orthorhombic TaNi3
functional: SCAN
remark: doubtful: it includes the strain energy of another functional's geometry
formation energy: -0.34 eV per atom

Si1 Sn2 (P3m1, trigonal)
functional: TASK
calculated band gap: 0.18 eV

rhombohedral bismuth (R-3m, rhombohedral), (0001)-plane biaxial strain: -1.5%, cell clamped out of plane
functional: vdW-DF
remark: without LO-TO splitting
highest zone-center phonon: 115 cm⁻¹
experiment: unstrained Bi (rhombohedral, R-3m): highest zone-centre phonon = 100 cm⁻¹ (inelastic neutron scattering)

B4 Co1 Fe3 (Pm, monoclinic), -2.4% uniaxial deformation along [010]
functional: SevenNet-l3i5 (machine-learned potential)
energy relative to the unstrained cell: 2.570 meV/atom
uniaxial stress, positive in tension: -4.205 GPa

C3 Si2 Sn1 (P6_3mc, hexagonal)
functional: DFT (LDA)
electron effective mass: 0.66 electron masses

Au1 Si3 Sr1 (I4mm, tetragonal)
functional: revPBE+D3(BJ)
density of states within about 0.2 eV of the Fermi level: 0.243 states/eV per atom

Sr2Ag5Zn5 (P6mm)
functional: PET-OMat-S (machine-learned potential)
formation energy: -0.22 eV per atom

Cr1 N4 Ti3 (C2/m, monoclinic)
functional: DFT-PBE
remark: doubtful: it includes the strain energy of another functional's geometry
formation energy: -1.61 eV per atom

Al1 Ga1 Sn6 Zr10 (P-31m, trigonal)
functional: DFT-r2SCAN
density of states within about 0.4 eV of the Fermi level: 0.571 states/eV per atom

h-boron nitride (P6_3/mmc, hexagonal), -2.4% uniaxial deformation along [1-100]
functional: rVV10
energy relative to the unstrained cell: 13.82 meV/atom
uniaxial stress, positive in tension: -20.39 GPa

L12 Fe3Ga (Pm-3m, cubic), under uniaxial strain of -2.4% in the [001] direction, other dimensions fixed
functional: DFT-PBE
mean distance to the nearest neighbour: 2.554 Å
shortest distance from Ga to its first shell of neighbours: 2.554 Å
longest distance from Ga to its first shell of neighbours: 2.585 Å

Cr1 Fe3 (C2/m, monoclinic)
functional: MACE-MPA-0 (machine-learned potential)
highest zone-centre vibration of the computed cell: 172.7 cm⁻¹